Computed values

CoNi4Al5 [P3m1] was studied in DFT-HSE06, where its net magnetic moment μ equals 0.27 Bohr magnetons per atom.

Within DFT-PBEsol, stillwellite-type lead borophosphate ((10-10) biaxial strain, ε = -1.2%) is found to have a calculated minimum direct band gap of 4.628 eV.

monoclinic XeC2O4F2 [C2/m] was studied in HSE06+D3(BJ), where its effective mass of electrons equals 2.24 mₑ.

triclinic GaBrI2 [P-1] (external pressure of 4 GPa) was studied in r²SCAN+D3(BJ), where its V/N equals 31.0 A^3/atom.